DFT results

Bi₂OSe₂ in P4/nmm, temperature: 600, bands: hse06, carriers: electrons, doping: 19 | perturbation theory (r2SCAN) | electronic dielectric constant supplied to AMSET 16.6